Computed values

r2SCAN+rVV10 predicts that one Ne atom in amorphous Y2Si2O7 (at one cell's lowest site, centred 2.57 Å from the nearest atom of the undisturbed glass, closest contact Ne to O 2.63 Å, at rest) (remark: a learned potential made the glass) has a q_Bader(Ne) of -0.04 e, a maximum atomic displacement of the glass of 0.07 angstrom and a deformation energy of the glass of 0.01 eV.

r2SCAN+rVV10 predicts that one Ne atom in a-MgSiO3 (most favorable site in one cell, center to nearest glass atom 2.62 Å before insertion, shortest contact after insertion 2.71 Å for Ne–O, no thermal motion) (remark: a learned potential made the glass) has a q_Bader(Ne) of -0.03 e, a maximum atomic displacement of the glass of 0.09 angstrom and a deformation energy of the glass of 0.01 eV.